Computed values

Formula & System & Method & Remark & Result \\
\hline
missing O atom with H added, near the boundary of amorphous Al$_{2}$O$_{3}$ on amorphous SiO$_{2}$ & within non-crystalline Al$_{2}$O$_{3}$, 2.1 Å from interface no. 1 & HSE & one site in one model; not checked against measurements & E$_{b}$(H) at constant q = +1 (vs. free H atom, E$_{b}$ > 0 means bound) 3.77 eV; E$_{b}$(H) at constant q = 0 (vs. free H atom, E$_{b}$ > 0 means bound) 2.17 eV \\
an O vacancy with added H near the interface of amorphous HfO2 on monolayer WS2 & 1.1 Å into the amorphous HfO2 from interface 1 & HISS & one site in one model; the defect moves or rebonds away from this site; a lower structure may be missing; the passivant doesn't stay bonded at the defect; not checked against measurements & E$_{b}$(H) at constant q = +2 (vs. free H atom, E$_{b}$ > 0 means bound) 0.28 eV \\